Simulation summary

Al2SSe2 in I41md by DFT-PBEsol → mean high-frequency relative permittivity 4.858, n∞ (orientational average) 2.204, extraordinary minus ordinary refractive index -0.044
K4Sb2Zn in R-3m, (10-10) plane strained biaxially by -2% by DFT-PBEsol (remark: doubtful) → mean high-frequency relative permittivity 5.319, n∞ (orientational average) 2.306
Ga2HgS2Se2 in C2, +3% [100]/[010] shear strain by DFT-PBEsol (remark: doubtful) → mean high-frequency relative permittivity 7.949, n∞ (orientational average) 2.820
C2N4Si in Pn-3m, at 1 GPa by HLE16 → mean high-frequency relative permittivity 2.332, n∞ (orientational average) 1.527, extraordinary minus ordinary refractive index 0.000
O5Pb2W in C2/c by DFT (r2SCAN) → mean high-frequency relative permittivity 6.963, n∞ (orientational average) 2.639
Cl4Cs2I2Sn in I4/mmm by PBEsol+D3(BJ)-ATM (remark: doubtful) → mean high-frequency relative permittivity 4.174, n∞ (orientational average) 2.043
AlIn2LuSe6 in R3 by DFT (r2SCAN) (remark: doubtful) → mean high-frequency relative permittivity 8.946, n∞ (orientational average) 2.991
Ba2CaSnSe4 in P2/m by GAM → mean high-frequency relative permittivity 6.920, n∞ (orientational average) 2.631
BiGaO2S in P4mm by DFT (LDA) → mean high-frequency relative permittivity 7.170, n∞ (orientational average) 2.678, extraordinary minus ordinary refractive index -0.287, lowest q = 0 optical phonon frequency ν_opt (minus sign if imaginary) 108.4 cm-1
Ca4AsSbO in I4mm by DFT-PBEsol (remark: doubtful) → mean high-frequency relative permittivity 8.566, directionally averaged lattice thermal conductivity κL at 300 K 3.308 W m⁻¹ K⁻¹, κL perpendicular to c at 300 K 3.757 W m⁻¹ K⁻¹, c-axis phonon thermal conductivity κph at T = 300 K 2.409 W m⁻¹ K⁻¹, orientation-averaged phonon thermal conductivity at 300 K for isotopically pure material 3.334 W m⁻¹ K⁻¹, n∞ (orientational average) 2.927
Pt4S4SiSn3 in P1 by DFT-PBEsol (remark: doubtful) → mean high-frequency relative permittivity 18.51, n∞ (orientational average) 4.302
Ag4O4PbSr in C2 by DFT (r2SCAN) → mean high-frequency relative permittivity 6.104, n∞ (orientational average) 2.471
CuKSe in Cmcm, lattice fixed to that of KCuS by N12 → mean high-frequency relative permittivity 3.887, n∞ (orientational average) 1.972
ordered Mg0.5Zn0.5Se in Pna21 by DFT-PBEsol → mean high-frequency relative permittivity 5.839, n∞ (orientational average) 2.416
HfO3Zn in R3c by DFT (LDA) → mean high-frequency relative permittivity 4.782, n∞ (orientational average) 2.187, extraordinary minus ordinary refractive index -0.031
Au3Bi2KRb2 in R-3m by DFT (r2SCAN) → mean high-frequency relative permittivity 9.243, n∞ (orientational average) 3.040
BaO3Pd in P63mc by DFT (LDA) → mean high-frequency relative permittivity 5.670, n∞ (orientational average) 2.381, extraordinary minus ordinary refractive index 0.642
AgAlO4Zn2 in I-42m by HLE16 → mean high-frequency relative permittivity 3.146, n∞ (orientational average) 1.774, extraordinary minus ordinary refractive index -0.026
CaGa2N4Si in I-42m by DFT (r2SCAN) → mean high-frequency relative permittivity 5.341, n∞ (orientational average) 2.311, extraordinary minus ordinary refractive index -0.053
ordered Mg0.5Cd0.5Se in P1 by DFT-PBEsol (remark: doubtful) → mean high-frequency relative permittivity 6.396, n∞ (orientational average) 2.529
NaBeP in P4/nmm by AK13 → mean high-frequency relative permittivity 5.587, n∞ (orientational average) 2.364
Br3ClHgNa2 in Amm2 by DFT-PBEsol → mean high-frequency relative permittivity 3.433, n∞ (orientational average) 1.853
GaAl2B2N5 in Cm by DFT (r2SCAN) → mean high-frequency relative permittivity 4.764, n∞ (orientational average) 2.183
K2O3Se in P-3m1 by DFT (LDA) → mean high-frequency relative permittivity 2.655, n∞ (orientational average) 1.629, extraordinary minus ordinary refractive index -0.054